DFT results

According to PBE, L12 PdAu3 has a bulk modulus of 146 GPa.
At the PBEsol level, HfZrO3S in Pmm2 (on the lattice of HfZrO3Se) shows a bulk modulus of 42 GPa.
At the PW91 level, Mo3Ni in Pm-3m, No. 221 shows a bulk modulus of 240 GPa.
At the r2SCAN level, In5GaP5Sb in P3m1, No. 156 (on the lattice of In5GaAs5Sb) shows a bulk modulus of 42 GPa.
At the SevenNet-0+D3(BJ) (machine-learned potential) level, MgZnCo4O8 in F-43m, No. 216 shows a bulk modulus of 279 GPa.
In experiments on InP (cubic, F-43m), the bulk modulus is 71 GPa. According to PBEsol+D3(BJ), wurtzite InP in P63mc has a bulk modulus of 69 GPa.
At the SevenNet-0+D3(BJ) (machine-learned potential) level, CdZn2HgSe2Te2 in Cmm2, No. 35 shows a bulk modulus of 49 GPa.
According to MACE-MPA-0 (machine-learned potential), LiCrS2 in C2/m, No. 12 has a bulk modulus of 67 GPa.